r2SCAN+U gives Ca₃Co₂O₅ (calcium cobalt oxide) [R3̄m] (remark: the magnetic order is undecided) a maximum local moment m_max of 2.65 μ_B, a magnetization of 0.00 T and a magnetic energy difference ΔE = E_other − EFM (lowest-energy other order) of 0.0 meV per magnetic atom.